| Crystal | Symmetry | Theory | Longitudinal wave velocity of the polycrystalline aggregate [km/s] | v_t (polycrystal) [km/s] | Debye characteristic temperature from elastic data [K] |
|---|---|---|---|---|---|
| LaLiMg₂ | Fm3̄m, cubic | SevenNet-0 (machine-learned potential) | 3.674 | 1.623 | 181.9 |